## monoclinic HfO2(001)/amorphous SiO2 stack, Hf atom (bonded to 7 O at 1.94 to 2.65 Å; 0.6 Å into the monoclinic HfO2 from the interface) in a stack
HSE06 ΔSCF results
remark: atoms' shifts narrowly missed their lab check; one small model of the interface; the frozen core made Hf's shifts 21% too large in test molecules
E_B(Hf 4f) − mean E_B(Hf 4f, monoclinic HfO2 interior): 0.13 eV

## monoclinic HfO2 (space group P21/c), In on Hf's site next to a vacancy of O, charge -1, on the O site with 3 Hf at 2.04 to 2.14 Å, atom: Hf with 6 O at 2.00 to 2.23 Å, 2.2 Å from the defect
PBEsol ΔSCF on r2SCAN geometries results
remark: such values missed their lab check, which had only other elements; the frozen core may make Hf's shifts 10 to 20% too large
Hf 4f binding energy shift with respect to the pristine bulk: -0.42 eV